{"compound": "BiKSi2O4", "space_group": "P-3m1, trigonal", "method": "r2SCAN", "E_form [eV per atom]": -2.33}